First-principles data

When P on the B site (P_B) in Sr2Pt6BSb (R-3m) (substituted fraction x = 1/4) is calculated with BEEF-vdW, the energy of substitution is 0.13 eV.
We ran DFT (PBEsol) on Ti on the vanadium site (Ti_V) in VNi2Ga (Fm-3m) (substituted fraction x = 1/8) and found that its energy of substitution is -1.08 eV.
When Rh on the Co site (Rh_Co) (site 2 of 3) in La2Co3RuGe4 (C222) (substituted fraction x = 1/9) is calculated with PET-OMat-S (machine-learned potential), the energy of substitution is -0.79 eV.
We ran BEEF-vdW on W on the Ta site (W_Ta) (site 1 of 2) in Ta3Nb4 (I4/mmm) (substituted fraction x = 1/15) and found that its energy of substitution is -0.07 eV.
We ran AM05 on Mn substituting for W in WAl3 (Pmm2) (1 in 8) (remark: doubtful: it includes the strain energy of another functional's geometry) and found that its energy of substitution is 0.00 eV.
When Rh substituting for Zn in chalcopyrite ZnSnAs2 (I-42d) (1 in 8) is calculated with r2SCAN+D3(BJ) (remark: doubtful), the energy of substitution is 1.18 eV.
We ran DFT (PBEsol) on K substituting for Ba (next to 4 Al and 8 Ga) in Ba2Ga3Al (Fmmm) (1 in 8) and found that its energy of substitution is 1.34 eV.
When S on the Br site (S_Br) (4-fold site) in ordered Cs0.4Li0.6Br (C2/m) (substituted fraction x = 1/15) is calculated with PET-OMat-S+D3(BJ) (machine-learned potential), the energy of substitution is 2.66 eV.
When In on the Sn site (In_Sn) (site 1 of 2) in ordered Sn0.5Si1.5GeC (Pm) (substituted fraction x = 1/4) is calculated with PET-OMAD-S (machine-learned potential), the energy of substitution is 0.15 eV.
We ran OFR2 on Si on the Al site (Si_Al) (next to 2 Al and 6 Au) in La2Au7Al3 (P2/m) (substituted fraction x = 1/6) (remark: doubtful: it includes the strain energy of another functional's geometry) and found that its energy of substitution is 0.68 eV.
We ran hybrid DFT (HSE06) on Ge on the Pb site (Ge_Pb) (site 4 of 4) in Pb4SnS3Se2 (Imm2) (substituted fraction x = 1/12) and found that its energy of substitution is 1.01 eV.
We ran DFT (r2SCAN) on Ag substituting for Hg in SrHgO2 (R-3m) (1 in 7) and found that its energy of substitution is 1.60 eV.
We ran hybrid DFT (HSE06) on Pb substituting for Si in Pd5Si (Cmcm) (1 in 6) and found that its energy of substitution is 2.17 eV.
We ran HSE06+D3(BJ) on Br on the Se site (Br_Se) in Hf2SnS5Se (P3m1) (substituted fraction x = 1/4) (remark: doubtful: it includes the strain energy of another functional's geometry) and found that its energy of substitution is -0.02 eV.
We ran hybrid DFT (HSE06) on Pd on the Sn site (Pd_Sn) in stannite-type Cu2HgSnSe4 (substituted fraction x = 1/5) (remark: doubtful: it includes the strain energy of another functional's geometry) and found that its energy of substitution is 1.98 eV.
We ran MACE-MPA-0 (machine-learned potential) on Ag on the Pt site (Ag_Pt) (next to 4 Mg and 8 Pt) in MgPt6Bi (P4/mmm) (substituted fraction x = 1/24) and found that its energy of substitution is 0.58 eV.
We ran PET-OMat-S (machine-learned potential) on Cu on the Cd site (Cu_Cd) in cadmium selenide (CdSe) (Fm-3m) (substituted fraction x = 1/16) and found that its energy of substitution is 1.19 eV.
When W on the Am site (W_Am) in RbAmCO5 (P63/mmc) (substituted fraction x = 1/6) is calculated with rMS-RPBEl (remark: doubtful: it includes the strain energy of another functional's geometry), the energy of substitution is 4.80 eV.
We ran DFT (r2SCAN) on Ta substituting for V in L10 VIr (P4/mmm) (1 in 16) and found that its energy of substitution is -0.24 eV.
When I on the Te site (I_Te) in VSiTe (P4/nmm) (substituted fraction x = 1/8) is calculated with r2SCAN+SOC (remark: doubtful: it includes the strain energy of another functional's geometry), the energy of substitution is 0.33 eV.
When S substituting for Cl in Cs2LiRhCl6 (P-3m1) (1 in 18) is calculated with r2SCAN+D3(BJ), the energy of substitution is 2.25 eV.
When Y on the Hf site (Y_Hf) (next to 3 S and 3 Se) in ordered HfSSe0.25Te0.75 (P3m1) (substituted fraction x = 1/12) is calculated with MS1 (remark: doubtful: it includes the strain energy of another functional's geometry), the energy of substitution is -0.54 eV.
We ran DFT (r2SCAN) on In substituting for Ge in La2GeMoO8 (I-4) (1 in 5) and found that its energy of substitution is 2.94 eV.
When Hf on the Ta site (Hf_Ta) (next to 6 N) in Ta2Nb4CN5 (Pmm2) (substituted fraction x = 1/8) is calculated with DFT (r2SCAN), the energy of substitution is -0.22 eV.